DFT results

- LiHfCoGe (F-43m): GGA-PBEsol average volume per atom 13.1 Å3/atom
- Cr3FeS4 (I-42m), on the lattice of Cu3FeS4: HISS calculated band gap 0.00 eV
- rhombohedral Ta7Pd6 (R-3m): MACE-MPA-0 (machine-learned potential) average volume per atom 16.7 Å3/atom
- monoclinic CaZrP2O8 (C2/m): r²SCAN electron effective mass 1.68 m₀
- hexagonal IrCo5 (P-62m): HSE DOS near EF (about ±0.2 eV) 0.346 states/eV per atom, electron spin polarization in an energy window around EF -36.90 %, largest local spin magnetic moment μ_spin 2.107 Bohr magnetons
- TiRe3S4Se4 (P3m1): GAM (remark: doubtful: it includes the strain energy of another functional's geometry) formation enthalpy -0.02 eV/atom
- Sr2ZrHfO6 (Fm-3m): LDA+U (remark: doubtful) hole conductivity effective mass (directional harmonic mean) 1.199 m₀
- La4RhCu3 (Pmm2): BEEF-vdW formation enthalpy -0.36 eV/atom